First-principles data

r2SCAN+rVV10 gives the band of the W-O stretch of O bonded to Mo and W (mixed with the Mo-O stretch of O bonded to Mo and W; one mode per cell) at the reacting site after the step MoO2Cl2 → MoO2Cl* + Cl* on W(110) (clean) (in-plane cell area of 1.1 nm²) (remark: such values missed their lab check in r2SCAN+rVV10; the product may have lower forms) a harmonic wavenumber of 477 cm^-1.

DFT (PBEsol) predicts that the band of the C-H stretch of CH3 bonded to N (the higher in wavenumber of 2 such; one mode per cell) at the reacting site after the step Ge-H* + Hf(NEtMe)4 → Ge-NEtMe* + HfH(NEtMe)3 on Ge(100)-(2×1), with one H on each dimer atom (1.3 nm² cell) (remark: the product may have lower forms) has a harmonic wavenumber of 2955 cm^-1.

DFT (PBEsol) predicts that the band of the skeletal bend at Si bonded to two C, N and O (mixed with the Si-N stretch of N bonded to two C and Si; skeletal bend at N bonded to two C and Si; one mode per cell) at the reacting site after the step O-H* + SiMe3(NC4H8) → O-SiMe2(NC4H8)* + CH4 on α-cristobalite SiO2(101) slab bearing 4.9 single silanols (≡Si-OH) per square nanometer of surface (in-plane cell area of 1.6 nm²) (remark: such values missed their lab check in r2SCAN+rVV10; the product may have lower forms; less sure, as it couples to atoms that were held) has a harmonic wavenumber of 436 cm^-1.

rev-vdW-DF2 predicts that the band of the skeletal bend at CH bonded to two C and Ru (mixed with the skeletal bend at Ru bonded to five C and four Ta; bend of CH bonded to two C and Ru; the higher in wavenumber of 2 such; 2 modes per cell) at the reacting site after the step RuCp2 → Ru(C5H5)* + C5H5* on Ta(110) (clean) (in-plane cell area of 1.2 nm²) (remark: such values missed their lab check in r2SCAN+rVV10; the product may have lower forms) has an intensity-weighted average harmonic wavenumber of 808 cm^-1.

r2SCAN+rVV10 predicts that the band of the Al-N stretch of NH2 bonded to Al and Mo (mixed with the wag of NH2 bonded to Al; 2 modes per cell) at the reacting site after the step N-H* + MoO2Cl2 → N-MoO2Cl* + HCl on AlN(10-10) with all Al on-top sites singly occupied by NH2 and all N on-top sites by H (in-plane cell area of 0.9 nm²) (remark: the product may have lower forms; less sure, as it couples to atoms that were held) has an intensity-weighted average harmonic wavenumber of 637 cm^-1.

DFT (r2SCAN) gives the Si–Mg complex (Si_In–Mg_In) in InP (charge 0, Cs symmetry, local vibrational mode: the 3rd highest of 12 found about its light atoms) (remark: further local modes may be missing) a harmonic wavenumber of 404 cm^-1, a harmonic frequency calculated in the 64-atom host supercell with one k-point of 403 cm^-1 and a wavenumber ν̃ in the harmonic approximation (Si-30 replacing Si-28 on the defect's Si site) of 396 cm^-1.

HSE06 at r2SCAN's lattice gives N on O's site next to Si on La's site in hexagonal La2O3 in P-3m1 (charge -2, at a 6-fold site of O, C1 but nearly Cs symmetry, local vibrational mode: the 2nd highest of 3, mainly a stretch of O-Si) (remark: its lab check passed, but had no case like this) a harmonic wavenumber of 615 cm^-1.

RPBE at r2SCAN's lattice predicts that the Li–In complex (Li_Zn–In_Zn) in ZnSe (charge 0, Cs symmetry, local vibrational mode: the highest of 3) has a harmonic frequency calculated in the 64-atom host supercell with one k-point of 433 cm^-1.

RPBE at r2SCAN's lattice predicts that interstitial H in cubic BAs in F-43m (charge 0, C3v symmetry, local vibrational mode: the highest of 4, mainly a stretch of B-H) (remark: rough, as the stretch pulls hard on its neighbours) has a harmonic frequency calculated in the 64-atom host supercell with one k-point of 2384 cm^-1.

DFT (r2SCAN) gives the Mn–Be complex (Mn_Ga–Be_Ga) in GaN (charge +1, Cs symmetry, local vibrational mode: the 3rd highest of 3 found about its light atoms, in a phonon gap) (remark: its lab check passed, but had no case like this) a harmonic wavenumber of 435 cm^-1 and a harmonic LVM frequency with N-15 instead of N-14 at one site close to the defect of 429 cm^-1.

rev-vdW-DF2 gives the band of the antisymmetric deformation of GeH3 bonded to Ge (2 modes per cell) at the reacting site after the step Ge2H6(g) → Ge2H5* + H* (at the two atoms of one dimer (bare Ge and bare Ge)) on Si (001) (2×1 phase, H-capped elsewhere) (in-plane cell area of 2.4 nm²) (remark: the product may have lower forms) an intensity-weighted average harmonic wavenumber of 847 cm^-1.

DFT (r2SCAN) gives Si on Y's site next to interstitial O in cubic Y2O3 in Ia-3 (charge -1, C1 symmetry, local vibrational mode: the 3rd highest of 5 found about its light atoms, mainly a stretch of O-Si) (remark: its lab check passed, but had no case like this) a harmonic wavenumber of 874 cm^-1, a wavenumber ν̃ in the harmonic approximation (Si-30 replacing Si-28 on the defect's Si site) of 862 cm^-1 and a harmonic frequency ω with an O atom 1.65 Å away from the defect's Si labeled as ¹⁸O instead of ¹⁶O of 853 cm^-1.

r2SCAN+rVV10 predicts that the band of the O-H stretch of OH bonded to Ga (one mode per cell) at the reacting site before the step O-SiH2(NEt2)* + H2O → O-SiH2(OH)* + HNEt2 (earlier: SiH2(NEt2)2 binds at O-H and loses NEt2 as HNEt2) on amorphous InGaZnO4 surface with 6.9 OH groups per nm² (in-plane cell area of 1.2 nm²) (remark: such values missed their lab check in r2SCAN+rVV10; one small patch, and a learned potential made the glass) has a harmonic wavenumber of 3796 cm^-1, a Morse-corrected vibrational frequency of 3610 cm^-1 and a harmonic band position after H → D exchange of 2763 cm^-1.

rev-vdW-DF2 predicts that the band of the rock of NH2 bonded to Si (2 modes per cell) at the reacting site after the step N-H* + Mo(NtBu)2(NMe2)2 → N-Mo(NtBu)2(NMe2)* + HNMe2 on β-Si3N4(0001) covered with NH2 (6.0 nm⁻²) and NH (6.0 nm⁻²) (in-plane cell area of 1.5 nm²) (remark: such values missed their lab check in r2SCAN+rVV10; the product may have lower forms) has an intensity-weighted average harmonic wavenumber of 885 cm^-1.

DFT (PBEsol) predicts that the band of the O-H stretch of OH bonded to two Hf (one mode per cell) at the reacting site after the step O-H* + RuCp2 → O-Ru(C5H5)* + CpH on hydroxyl-terminated monoclinic HfO2(-111) with 2.3 terminal and 2.3 bridged OH per nm² (in-plane cell area of 1.3 nm²) (remark: such values missed their lab check in r2SCAN+rVV10; the product may have lower forms) has a harmonic wavenumber of 3640 cm^-1.

DFT (PBEsol) predicts that the band of the umbrella of CH3 bonded to Si (one mode per cell) at the reacting site before the step F* + SiMe3* → SiMe3F (earlier: SiMe3F dissociates at its bond to F) on Mo(110) (clean) (in-plane cell area of 1.1 nm²) (remark: such values missed their lab check in r2SCAN+rVV10) has a harmonic wavenumber of 1179 cm^-1.

RPBE at r2SCAN's lattice gives O replacing P in GaP (charge +1, C3v symmetry, local vibrational mode: the 2nd highest of 2 found about its light atoms, in a phonon gap) (remark: its lab check passed, but had no case like this) a harmonic frequency calculated in the 64-atom host supercell with one k-point of 275 cm^-1.

r2SCAN+rVV10 gives the band of the symmetric C-H stretch of CH3 bonded to three Ru (one mode per cell) at the reacting site before the step Me* → CH2* + H* (earlier: Me is adsorbed alone) on Ru(0001) (clean) (in-plane cell area of 1.0 nm²) (remark: such values missed their lab check in r2SCAN+rVV10) a harmonic wavenumber of 2774 cm^-1, a Morse-corrected vibrational frequency of 2629 cm^-1 and a harmonic band position after H → D exchange of 1989 cm^-1.

HSE06 at r2SCAN's lattice predicts that C on O's site in MgO in Fm-3m (charge +4, C3v symmetry, local vibrational mode: the highest of 2) (remark: its lab check passed, but had no case like this) has a harmonic wavenumber of 996 cm^-1.

DFT (PBEsol) gives the band of the bend of OH bonded to two Al and Ti (mixed with the bend of OH bonded to two Al; the highest in wavenumber of 4 such; one mode per cell) at the reacting site after the step O-SiMe3* + TiCl4 → O-TiCl3* + SiMe3Cl (earlier: SiMe3(NMe2) binds at O-H and loses NMe2 as HNMe2) on hydroxylated (0001) surface of α-Al2O3 at a bridging OH coverage of 15.3 nm⁻² (in-plane cell area of 1.4 nm²) (remark: such values missed their lab check in r2SCAN+rVV10; the product may have lower forms) a harmonic wavenumber of 1148 cm^-1.

RPBE at r2SCAN's lattice gives the La–C complex (La_Zr–C_O) in monoclinic ZrO2 in P21/c, no. 14 (charge 0, at a 4-fold site of O, C1 symmetry, local vibrational mode: the highest of 2, mainly a stretch of O-C) (remark: its lab check passed, but had no case like this) a harmonic wavenumber of 1036 cm^-1.

HSE06 at r2SCAN's lattice gives the H–vacancy complex (H_i–V_O) in cubic Sc2O3 (charge -1, C1 symmetry, local vibrational mode: the 2nd highest of 3) a harmonic frequency calculated in the 80-atom host supercell with one k-point of 1083 cm^-1.

r2SCAN+rVV10 gives the band of the skeletal bend at Mo bonded to Cl and three O (mixed with the skeletal bend at Ga bonded to three As and O; one mode per cell) at the reacting site after the step O-H* + MoO2Cl2 → O-MoO2Cl* + HCl on GaAs(110), with one OH on each top Ga and one H on each top As (1.4 nm² cell) (remark: the product may have lower forms) a harmonic wavenumber of 336 cm^-1 and a harmonic band position after H → D exchange of 333 cm^-1.

rev-vdW-DF2 predicts that the band of the bend of CH bonded to two C and Pt (mixed with the bend of CH bonded to two C, Ir and Pt; the 2nd highest in wavenumber of 6 such; one mode per cell) at the reacting site after the step Pt(MeCp)Me3 → C9H15Pt* + H* (Pt(MeCp)Me3 dissociates at a C-H bond of the ring's methyl) on Ir(111) surface with a (2×2) overlayer of O in fcc hollows at 0.25 ML coverage (in-plane cell area of 1.0 nm²) (remark: such values missed their lab check in r2SCAN+rVV10; the product may have lower forms) has a harmonic wavenumber of 1211 cm^-1.

DFT (r2SCAN) predicts that the C–Al complex (C_Si–Al_Si) in 3C-SiC in F-43m, no. 216 (3C polytype, charge -1, Cs symmetry, local vibrational mode: the 3rd highest of 4, in a phonon gap) (remark: its lab check passed, but had no case like this) has a harmonic wavenumber of 676 cm^-1 and a harmonic wavenumber ν̃ with the defect's carbon-12 atom replaced by carbon-13 of 672 cm^-1.

DFT (r2SCAN) predicts that the H–O complex (H_i–O_Se) in 2H-WSe2 (2H polytype, at the measured lattice, charge 0, C3v symmetry, local vibrational mode: the 2nd highest of 4, a bend or wag of H across its bond to O, 2-fold degenerate) (remark: a nearby empty level may soften the modes too much) has a harmonic wavenumber of 779 cm^-1, a harmonic frequency calculated in the 72-atom host supercell with one k-point of 768 cm^-1, a harmonic wavenumber with deuterium substituted for the hydrogen atom of the defect of 603 cm^-1 and an ω_harm (¹⁶O→¹⁸O at defect O) of 772 cm^-1.

DFT (PBEsol) predicts that the band of the Hf-O stretch of O bonded to Ga and Hf (mixed with the Ga-O stretch of O bonded to Ga and Hf; one mode per cell) at the reacting site after the step HfCl4 → HfCl3* + Cl* on bare (010)-oriented β-Ga2O3 surface (in-plane cell area of 1.4 nm²) (remark: such values missed their lab check in r2SCAN+rVV10; other bonds also changed, which the equation doesn't show; the product may have lower forms) has a harmonic wavenumber of 894 cm^-1.

DFT (r2SCAN) gives the Si–Ga complex (Si_Hf–Ga_Hf) in HfZrO4 in Pc, no. 7 (polar orthorhombic phase, Hf and Zr in alternate (001) planes, charge -1, C1 symmetry, local vibrational mode: the highest of 3, mainly a stretch of O-Si) (remark: its lab check passed, but had no case like this) a harmonic wavenumber of 906 cm^-1, a wavenumber ν̃ in the harmonic approximation (Si-30 replacing Si-28 on the defect's Si site) of 896 cm^-1 and a harmonic frequency ω with an O atom 1.64 Å away from the defect's Si labeled as ¹⁸O instead of ¹⁶O of 891 cm^-1.

RPBE at r2SCAN's lattice predicts that the H–Mg complex (H_i–Mg_Al) in rhombohedral LaAlO3 (charge 0, C1 symmetry, local vibrational mode: the highest of 4, mainly a stretch of O-H) (remark: may depend on the cell's size and k-points; rough, as the stretch pulls hard on its neighbours) has a harmonic wavenumber of 3053 cm^-1.

hybrid DFT (HSE06) predicts that the N–C complex (N_S–C_S) in 2H-MoS2 (2H polytype, at the measured lattice, charge -1, C3v symmetry, local vibrational mode: the highest of 4, 2-fold degenerate) has a harmonic wavenumber of 753 cm^-1.